Simulation summary

pair of neutral Be and Cs atoms in vacuum, ΔE = E_pair − ΣE_atom, lowest electronic state identified
functional: scalar-relativistic CCSD(T)
remark: not checked against measurements
V(r = 1.5 Å): 11.47 eV
V(r = 1.6 Å): 8.527 eV
V(r = 1.8 Å): 5.185 eV
V(r = 2 Å): 3.357 eV
V(r = 2.2 Å): 2.149 eV
V(r = 2.4 Å): 1.349 eV

gaseous GeH2(iBu), name: dihydrido(isobutyl)germanium
functional: r²SCAN-D4//ωB97X-D3(BJ)
remark: not checked against measurements
vertical ionisation energy (VIE): 7.91 eV
adiabatic IE: 6.97 eV
vertical electron affinity: 0.74 eV
adiabatic electron affinity (EA_a): 1.45 eV
vertical detachment energy (VDE) of the anion: 1.95 eV

intermediate in the aqueous cleavage of the Ga-As bond of Ga(OH)2(H2O)-AsH2 (a cluster model of GaAs) by acid hydrolysis with H3O⁺, 4 further explicit waters, etchant at 1 mol/L, hydrolysis; at this point: with the bond whole and no new group other than water on the metal
functional: B3LYP-D4/C-PCM
Ga–As(leaving group) distance: 2.724 Å

hydrogen interstitial (H_i) in low-density amorphous InGaZnO₄, density 4.75 g/cc, number of atoms: 168, sample index: 4
functional: DD-PBE0 + transition-state theory with r²SCAN prefactors
remark: a learned potential made the glass; the activation energy is too high, to judge by measurements
log10 of the defect diffusion coefficient in cm²/s at 100 °C, with the Fermi level at the CBM and trapping at charge -1: -30.3
log10 of the defect diffusion coefficient in cm²/s at 200 °C, with the Fermi level at the CBM and trapping at charge -1: -24.0
log10 of the defect diffusion coefficient in cm²/s at 300 °C, with the Fermi level at the CBM and trapping at charge -1: -19.9
log10 of the defect diffusion coefficient in cm²/s at 400 °C, with the Fermi level at the CBM and trapping at charge -1: -17.0

lone Cu adatom on a suspended 1H-MoS₂ sheet, one layer thick, with a 21.8° tilt boundary of pentagons and heptagons with Mo-Mo bonds, adatom binding site, substrate supercell of 120 atoms
functional: HSE06+rVV10 on r²SCAN+rVV10 geometries
remark: the cell has a second, opposite boundary
highest occupied level relative to vacuum on the atom side: -5.72 eV
energy of the lowest unoccupied state referenced to the atom-side vacuum level: -5.12 eV

tetragonal (P42/nmc) HfO2 with Y on 12.5% of the cation sites and Ta on 12.5% of the cation sites, stress-free, one quasi-random Hf24Y4Ta4O64 cell
functional: LDA
remark: not checked against measurements
theoretical band-gap energy (counting any defect levels): 3.7 eV

RhSi (P2₁3), Si_Rh–Rh_i defect pair, lowest-energy configuration found
functional: r²SCAN + dilute-defect thermodynamics
remark: not checked against measurements
E_f^eff (300 °C, stoichiometric): 4.91 eV
E_f^eff (300 °C, 0.2 at.% excess Rh): 5.99 eV
E_f^eff (300 °C, 0.2 at.% excess Si): 3.77 eV

amorphous Ga-Zn oxide (Ga:Zn = 1:5), O atom (bonded to 1 Ga and 2 Zn; 2.98 Å from the defect) at interstitial H (charge +1; as a hydroxyl; nearest metals Zn at 2.3 Å, Zn at 2.4 Å, Zn at 2.5 Å, Zn at 2.7 Å and Zn at 3.0 Å)
functional: r2SCAN
remark: such values missed their lab check; a learned potential made the glass
¹⁷O NMR quadrupolar coupling parameter C_Q: 3.57 MHz
quadrupolar asymmetry: 0.03

Ti(HBr)NBr₂* formation from Ti(NH)Br₃* on N/Ti-terminated TiN(100)
functional: harmonic transition-state theory on r²SCAN+rVV10//rev-vdW-DF2
remark: the same calculation in rev-vdW-DF2 missed its lab check on barriers; a bond is so stretched that an adsorbate may be little more than its pieces
log10 of the reverse rate coefficient in s⁻¹ at 300 °C: 10.8

pair of neutral Be and Lu atoms in vacuum, collision: head-on, energy: CM frame, electronic state: lowest found
functional: scalar-relativistic CCSD(T)
remark: not checked against measurements; less sure, as one determinant describes the pair poorly
distance of closest approach at 3 eV: 1.761 Å
distance of closest approach at 10 eV: 1.362 Å

Zr-for-Hf substitution at the (010)-plane 180° ferroelectric domain wall in o-phase (Pca2_1) Hf₀.₅Zr₀.₅O₂, with the tetragonal pattern kept and the polar layers in register, cations ordered in planes that alternate along c, at +1% biaxial strain across the polar axis, charge 0, defect at (0, 0, 0) of the non-polar parent's cell, one defect per 53 Å² of wall
functional: HSE06 on r²SCAN+rVV10 geometries
remark: not checked against measurements
Eb to the domain wall (positive if attractive): 0.016 eV
absolute difference in defect energy between the two domains: 0.001 eV

polar orthorhombic (Pca21) HfO₂ with Sn on 18.8% of the cation sites, stress-free, one SQS (Hf₂₆Sn₆O₆₄), homogeneous switching, polar layers become spacers and spacers become polar
functional: LDA
remark: the same calculation in r2SCAN+rVV10 missed its lab check; real films switch at far lower fields
intrinsic coercive field for forward switching, from the steepest slope of the energy path: 12.0 MV/cm
intrinsic coercive field for backward switching, from the steepest slope of the energy path: 12.3 MV/cm

the gas-phase reaction GaH2(CF3) → GaH + CHF3
functional: PBE0-D3(BJ)
magnitude of the imaginary vibrational frequency at the first-order saddle point: 1012 1/cm
length of the Ga-H bond being cleaved at the first-order saddle point: 1.547 Å
length of the Ga-C bond being cleaved at the first-order saddle point: 2.470 Å
dTS(C-H), forming bond: 1.824 Å

[HfF₄(H₂O)₂](aq), octahedral, spin multiplicity 1
functional: ωB97M-V/SMD//B3LYP-D4 with no outer waters
HOMO level: -12.626 eV
energy of the lowest unoccupied molecular orbital (which may be diffuse): 0.622 eV
implicit-solvent free energy of solvation: -152.1 kJ mol⁻¹
dipole moment: 13.21 D

porous carbon-doped oxide (SiCOH) with a methyl-to-silicon ratio of 2:3 (Si₂₇C₁₈O₄₅H₅₄ supercell), one N2 molecule, at the limiting aperture of a single model cell, centered 2.56 Å from the closest atom of the undeformed glass, with a nearest contact of 2.81 Å from diffusant N to network H
functional: rev-vdW-DF2 on r²SCAN+rVV10 geometries
remark: not checked against measurements; the glass is a bond-switching model; a lower path may be missing; the top is approximate, as no saddle converged
permeation barrier (highest point on the lowest-barrier path through the glass, relative to the free gas): -0.11 eV
diffusion barrier (highest point on the lowest-barrier path through the glass, relative to the lowest-energy site): 0.13 eV

the gas-phase dissociative electron attachment e⁻ + Mo(CO)(NH3) → Mo(NH3)⁻ + CO
functional: ωB97M-V//ωB97X-D3(BJ)
remark: not checked against measurements
thermochemical reaction threshold ΔE(0 K): 0.87 eV

N(CH₃)₂ loss from WO(N(CH₃)₂)* to give WO* + N(CH₃)₂* on tungsten (110)
functional: RPBE//rev-vdW-DF2
reaction barrier measured from the adsorbed reactant: 1.24 eV

reaction Ru(C2H5)Cp(CO)2* + O* → Ru(cyclo[CCHCHCHCH])(C2H5)(CO)2* + OH* on Ru(0001) precovered with 7.5 O per nm², periodic surface cell of 1.59 square nanometres
functional: r²SCAN+rVV10//rev-vdW-DF2
remark: the same calculation in rev-vdW-DF2 missed its lab check on clean surfaces' barriers; the clean surface's cell may differ in width
transition-state energy relative to that on the clean surface, both referenced to the gas phase: 1.22 eV

hydroxylated monoclinic HfO₂(-111) with terminal and bridging OH densities of 2.3 and 2.3 nm⁻² respectively, band of the antisymmetric C-H stretch of CH2 bonded to C and S (mixed with the antisymmetric C-H stretch of CH3 bonded to C; one mode per cell) at the reacting site after the step OH* + EtSH → SEt* + H2O, slab model with a cell area of 1.3 nm²
functional: rev-vdW-DF2
remark: such values missed their lab check in r2SCAN+rVV10; the product may have lower forms
harmonic normal-mode frequency: 3024 1/cm

gas-phase reaction cyclo[CH(SiI3)CHCHCHCH] → cyclo[CH(SiI2)CHCHCHCH] + I
functional: r²SCAN-D4//PBE0-D3(BJ)
remark: not checked against measurements
reaction enthalpy ΔrH at T = 298 K: 273.0 kJ mol⁻¹

aqueous cleavage of the Si-O bond of Si(CH3)3-OSi(OH)3 (a cluster model of a silylated oxide or low-k film) by H2O2 (keeping its O-O bond), 3 additional explicit H₂O, etchant at 1 mol L⁻¹, associative reaction path
functional: ωB97M-V/SMD//B3LYP-D4
remark: this method missed its lab check
Gibbs free energy of the reactant complex relative to the separated reactants at 25 °C: 18.0 kJ mol⁻¹
Gibbs free energy of the intermediate (adduct) relative to the separated reactants at 25 °C: 136.7 kJ mol⁻¹
G(product complex) − G(separated reactants) at 25 °C: 37.6 kJ mol⁻¹

ordered Hf₀.₅Zr₀.₅O₂ (Pc), pair made of a native O interstitial and a native O interstitial, polar orthorhombic phase, Hf and Zr in alternate (001) planes, charge -1, spin 1/2, about C1 symmetry, nucleus: Zr with 9 O at 2.04 to 2.82 Å, 2.1 Å from the atom with the most spin
functional: DD-PBE0 on HSE06 geometries
remark: this charge is never the stable one; the isotropic part lacks core polarization
Zr-91 spin-dipolar hyperfine constant A_dip (A∥ = A_iso + 2A_dip): -0.85 MHz

the aqueous cleavage of the Si-O bond of Si(OH)3-OSiH3 (a cluster model of SiO2) by HF, 6 further explicit waters, etchant at 1 mol/L, associative path
functional: ωB97M-V/SMD//B3LYP-D4
remark: this method missed its lab check
gas-phase electronic term ΔE‡_gas of the Gibbs energy of activation at 25 °C: -38.7 kJ mol⁻¹
continuum solvation contribution to the Gibbs energy of activation at 25 °C: 10.5 kJ mol⁻¹
ΔZPVE term in ΔG‡ (25 °C): 22.3 kJ mol⁻¹
thermal enthalpy part of the Gibbs energy barrier at 25 °C: -6.1 kJ mol⁻¹
entropic contribution (−TΔS‡) to the Gibbs free energy of activation at 25 °C: 68.1 kJ mol⁻¹

5-layer stack of MoS2 in AbA CaC AcA CaC AcA stacking, stacking written from the bottom layer up, anion sites capitalized
functional: r²SCAN+rVV10
remark: not checked against measurements
vacuum-aligned VBM at Γ (upper-side vacuum): -5.527 eV
wavefunction weight on layer 1 from the bottom at the valence band edge Ev: 10 %
wavefunction weight on layer 2 from the bottom at the valence band edge Ev: 31 %
wavefunction weight on layer 3 from the bottom at the valence band edge Ev: 35 %
wavefunction weight on layer 4 from the bottom at the valence band edge Ev: 21 %
wavefunction weight on layer 5 from the bottom at the valence band edge Ev: 4 %